{"formula": "CuAu-ordered GaAlN2", "sg": "P-4m2", "xc": "DFT (LDA)", "density ρ [g cm⁻³]": 4.886, "average distance from each atom to its closest neighbor [angstrom]": 1.890, "a-axis length [angstrom]": 3.111, "unit cell dimension c [angstrom]": 4.379, "smallest separation between any gallium atom and another atom [angstrom]": 1.929}
{"formula": "Sn2CuIn2Pd3", "sg": "Pmm2", "xc": "DFT-PBEsol", "density ρ [g cm⁻³]": 9.626, "average distance from each atom to its closest neighbor [angstrom]": 2.733, "a-axis length [angstrom]": 4.371, "lattice parameter b [angstrom]": 6.343, "unit cell dimension c [angstrom]": 5.288, "average In-site bond length (12 nearest neighbors) [angstrom]": 3.004}